Calculated properties

With GGA-PBEsol, we obtain for titanium-site hafnium (next to 12 Mn and 4 Ti) in GaMn8Ti3 (No. 156) (site fraction 1/9) a DOS within ~0.4 eV of E_F of 1.125 states/eV per atom.
With GGA-PBEsol, we obtain for C15 Ir2Np a cell parameter a of 7.453 angstrom. When it is measured, a = 7.509 Å (cubic Laves phase (MgCu2 type)).
Calculations on Ga2Au2Sb(0001) surface (No. 194) (19.2 Å thick film) with LDA yield a work function φ of 4.44 eV.
With GGA-PBEsol, we obtain for Au6Ca3Si2Ge4 (No. 42) an average volume per atom of 19.7 Å^3/atom.
With r2SCAN+rVV10, we obtain for a neutral Al vacancy (13-fold site) in YMn2Al5 (I4/mmm) (32-atom cell) a DOS within ~0.4 eV of E_F of 0.458 states/eV per atom, a spin polarization around the Fermi energy of -25.05 %, a cell spin magnetic moment of 26.07 Bohr magnetons and a maximum atom-resolved spin moment of 3.563 Bohr magnetons.
Calculations on Ni6Pd2N(111) surface (No. 225) (4.2 Å thick film) with r²SCAN (remark: doubtful) yield a DOS within ~0.2 eV of E_F of 1.342 states/eV per atom.
Calculations on the (100) surface of BaZnAlSi2 (I-4m2) (8.9 Å film) with LDA yield a work function φ of 3.63 eV.
With HSEsol, we obtain for the (100) surface of Cu2GeS2Te (Imm2) (7.8 Å film) a theoretical E_gap of 1.14 eV.
With HSE06, we obtain for indium-site gold in InCuAgMg (No. 216) (site fraction 1/8) a DOS within ~0.4 eV of E_F of 0.182 states/eV per atom.
With HSE06, we obtain for a neutral carbon-site vacancy in Sc8C3NS3 (No. 166) (supercell size: 30 atoms, reference: pure elements) (remark: doubtful: it includes the strain energy of another functional's geometry) a formation energy E_f of 2.37 eV.
Calculations on the (110) surface of NbN (I41md) (6.1 Å film) with LAK yield a theoretical smallest valence-to-conduction band gap at the same k-point of 0.351 eV.
With HSE06@PBE, we obtain for a sheet of InGaSe2 (P3m1) (2 layers) an ionization potential of 6.08 eV.